Sb₂GeO₅ (Cmc2₁, No. 36) by r2SCAN -> average volume per atom 14.2 Å^3/atom
2H-NbSe₂, gallium atom occupying a niobium lattice site (Ga_{Nb}), 1-in-8 replacement by rVV10 -> N(E) within ~0.4 eV of EF 0.536 states/eV per atom